DFT results

[r2SCAN+rVV10] P-4m2 InGaSb2(100) [zincblende (110)] on P-4m2 HgCdTe2(112) [zincblende (110)], fit 4: work of separation = 0.90 J/m², shortest distance across = 2.69 Å, interface dipole = -0.08 eV
[r2SCAN+rVV10] CuPd(110) on a delafossite-structured PtCoO2(01−12) substrate: work of separation = 2.32 J/m², work of adhesion (at most twice the metal's surface energy) = 2.32 J/m², contact angle = 79 degrees, spacing = 1.83 Å
[r2SCAN+rVV10] TiN(001) on NiSi(111) (MnP structure): work of separation = 1.94 J/m², work of adhesion (at most twice the metal's surface energy) = 1.94 J/m², contact angle = 85 degrees, spacing = 1.74 Å
[r2SCAN+rVV10] face-centered cubic Pd(111)/face-centered cubic Rh(111) junction: work of separation = 4.34 J/m², shortest distance across = 2.71 Å, contact potential = 0.17 eV